crystal; space group; theory; valence-band effective DOS at 300 K [cm^-3]; VB1–VB2 splitting in the spin channel of the VBM [eV]; E_VBM − E_VBM(opposite spin) [eV]
CmP3O9·3H2O; No. 174; DFT-r2SCAN; 2e+21; 0.00; 0.52
Rb2ScPu3O12; No. 5; DFT-r2SCAN; 6.5e+20; 0.01; 0.69
Sr2ZnNi2(PO4)4; No. 1; r2SCAN+U; 3.3e+20; 0.21; 0.12
K2CeNp2S6; C2/m; r2SCAN+rVV10; 6.2e+20; 0.00; 1.72
C16H28CuN2O10S4; P-1; r2SCAN+rVV10; 5.4e+20; 1.62; 1.53
Li2Np2VS6; No. 12; DFT-r2SCAN; 1.4e+20; 0.09; 1.59
CrPO4·H2O; No. 15; r2SCAN+U; 3.4e+20; 0.15; 0.95
Fe2Ge3; No. 116; DFT-r2SCAN; 1.7e+20; 0.00; 0.02